DFT results

At the r2SCAN meta-GGA level, Mo on Si's site at the Si core of the 90° Shockley partial in SiC (F-43m) (Burgers vector 1/6⟨112⟩, line along ⟨110⟩, glide plane (111), core structure: glide set, with the double-period reconstruction, one defect per 12.3 Å of line) (remark: this method missed its lab check in Si) shows a binding energy to the dislocation (positive if they attract, charge +1) of 1.04 eV and a binding energy to the dislocation (positive if they attract, charge 0) of 1.08 eV.

According to HSE06 on r²SCAN geometries, Si on P's site at the perfect screw dislocation in GaP (F-43m) (Burgers vector 1/2⟨110⟩, line along ⟨110⟩, core structure: glide set, reconstructed with a double period, one defect per 15.4 Å of line) (remark: the same calculation in r2SCAN missed its lab check in Si) has a binding energy to the dislocation (positive if they attract, charge -1) of 0.76 eV.

At the r2SCAN meta-GGA level, interstitial hydrogen atom at a 90° Shockley partial dislocation in Si (elemental silicon) (No. 227) (Burgers vector 1/6⟨112⟩, line along ⟨110⟩, glide plane (111), core structure: glide set, with the single-period reconstruction, one defect per 15.4 Å of line) (remark: this method missed its lab check; the clean core has a lower form, which was corrected for) shows a binding energy to the dislocation (positive if they attract, Fermi level 0.08 eV above the valence band) of 0.47 eV and a binding energy to the dislocation (positive if they attract, Fermi level 0.59 eV above the valence band) of 0.98 eV.

At the HSE06 on r²SCAN geometries level, Ni substituting for In at an undissociated screw dislocation in InP (indium monophosphide) (No. 216) (Burgers vector 1/2⟨110⟩, line along ⟨110⟩, core structure: glide set, reconstructed with a double period, one defect per 16.7 Å of line) (remark: the same calculation in r2SCAN missed its lab check in Si) shows a binding energy to the dislocation (positive if they attract, Fermi level at mid-gap, charge 0 at the core and -1 in the bulk) of 0.79 eV, a binding energy to the dislocation (positive if they attract, charge 0) of 1.24 eV and a binding energy to the dislocation (positive if they attract, charge -1) of 0.16 eV.

At the r2SCAN meta-GGA level, Ca substituting for Al at a c-type threading screw dislocation (TSD) in AlN (aluminium nitride) (No. 186) (Burgers vector [0001], line along [0001], lowest core structure found, one defect per 10.0 Å of line) (remark: this method missed its lab check in Si) shows a binding energy to the dislocation (positive if they attract, Fermi level 1.18 eV above the valence band) of 4.62 eV and a binding energy to the dislocation (positive if they attract, Fermi level 3.33 eV above the valence band) of 4.21 eV.

At the HSE06 on r²SCAN geometries level, Sb_As at the As core of the Lomer edge dislocation in GaAs (gallium monoarsenide) (No. 216) (Burgers vector 1/2⟨110⟩, line along ⟨110⟩, glide plane (001), core structure: 5/7 ring, one defect per 16.0 Å of line) (remark: the same calculation in r2SCAN missed its lab check in Si; the crystal between the cell's cores is strongly sheared) shows a binding energy to the dislocation (positive if they attract, Fermi level 0.28 eV above the valence band) of 0.40 eV and a binding energy to the dislocation (positive if they attract, Fermi level 0.69 eV above the valence band) of 0.40 eV.

According to HSE06 on r²SCAN geometries, interstitial Co at the 90° Shockley partial in Ge (Fd-3m) (Burgers vector 1/6⟨112⟩, line along ⟨110⟩, glide plane (111), core structure: glide set, with the double-period reconstruction, one defect per 16.1 Å of line) (remark: the same calculation in r2SCAN missed its lab check in Si; an electronic state is unsure) has a binding energy to the dislocation (positive if they attract, Fermi level at mid-gap, charge -1 at the core and +1 in the bulk) of 0.29 eV, a binding energy to the dislocation (positive if they attract, charge +1) of 0.14 eV and a binding energy to the dislocation (positive if they attract, charge 0) of 0.74 eV.

According to r2SCAN meta-GGA, substitutional Se on the N site at a pure-edge threading dislocation (b = a) in GaN (gallium mononitride) (No. 186) (Burgers vector 1/3⟨11-20⟩, line along [0001], glide plane (1-100), core structure: 8 ring, one defect per 10.4 Å of line) (remark: this method missed its lab check in Si; the clean core has a lower form, which was corrected for; the core shifts or is rebuilt, so it depends on the defects' spacing) has a binding energy to the dislocation (positive if they attract, charge +1) of 2.86 eV.